First-principles data

r2SCAN+rVV10 predicts that a-Ga–As–Sb–Se (5 at.% Ga, 30 at.% As, 15 at.% Sb and 50 at.% Se) (remark: a learned potential made the glass; this method failed its lab check; its conductivities tend to be low) has an Allen–Feldman thermal conductivity κAF at T = 100 K of 0.137 W/(m K), an Allen–Feldman thermal conductivity κAF at T = 150 K of 0.145 W/(m K), an Allen–Feldman thermal conductivity κAF at T = 200 K of 0.149 W/(m K), an Allen–Feldman thermal conductivity κAF at T = 250 K of 0.151 W/(m K), an Allen–Feldman thermal conductivity κAF at T = 400 K of 0.153 W/(m K) and an Allen–Feldman thermal conductivity κAF at T = 500 K of 0.153 W/(m K).
r2SCAN+rVV10 gives a-HfYOx (Hf:Y = 70:30) (remark: a learned potential made the glass; this method failed its lab check; its conductivities tend to be low) an Allen–Feldman thermal conductivity κAF at T = 100 K of 0.435 W/(m K), an Allen–Feldman thermal conductivity κAF at T = 150 K of 0.596 W/(m K), an Allen–Feldman thermal conductivity κAF at T = 200 K of 0.713 W/(m K), an Allen–Feldman thermal conductivity κAF at T = 250 K of 0.796 W/(m K), an Allen–Feldman thermal conductivity κAF at T = 400 K of 0.927 W/(m K) and an Allen–Feldman thermal conductivity κAF at T = 500 K of 0.966 W/(m K).
r2SCAN+rVV10 gives a-LaHfAlOx (La:Hf:Al = 37:34:29) (remark: a learned potential made the glass; this method failed its lab check; its conductivities tend to be low) an Allen–Feldman thermal conductivity κAF at T = 600 K of 0.866 W/(m K).
r2SCAN+rVV10 gives a-Sn-Zn-In-O (cation ratio Sn:Zn:In = 56:23:21) (remark: a learned potential made the glass; this method failed its lab check; its conductivities tend to be low) an Allen–Feldman thermal conductivity κAF at T = 100 K of 0.430 W/(m K), an Allen–Feldman thermal conductivity κAF at T = 150 K of 0.569 W/(m K), an Allen–Feldman thermal conductivity κAF at T = 200 K of 0.666 W/(m K), an Allen–Feldman thermal conductivity κAF at T = 250 K of 0.733 W/(m K), an Allen–Feldman thermal conductivity κAF at T = 400 K of 0.839 W/(m K) and an Allen–Feldman thermal conductivity κAF at T = 500 K of 0.870 W/(m K).